With r2SCAN, we obtain for GaAl<sub>3</sub>N<sub>4</sub> (Cm) an effective mass of holes at 2° to the bc-plane normal of 0.59 m₀, a b-axis hole mass m<sub>h</sub>,b of 2.8 m₀ and a m<sub>h</sub>* (2° from c) of 3.1 m₀. Calculations on LiCuNp2O2Se2 (P-4m2) with r2SCAN yield an effective mass of holes in the a–b plane of 8.7 m₀. Calculations on Na<sub>5</sub>InO<sub>4</sub> (Pbca) with r2SCAN yield a c-axis hole mass m<sub>h</sub>,c of 38 m₀, a hole mass along the a-axis of 39 m₀ and a b-axis hole mass m<sub>h</sub>,b of 40 m₀. Calculations on ZnMnP<sub>2</sub>O<sub>7</sub> (P2<sub>1</sub>/c) with r²SCAN+U yield an effective mass of holes at 7° to the bc-plane normal of 6.2 m₀, a b-axis hole mass m<sub>h</sub>,b of 8.8 m₀ and a m<sub>h</sub>* (7° from c) of 14 m₀.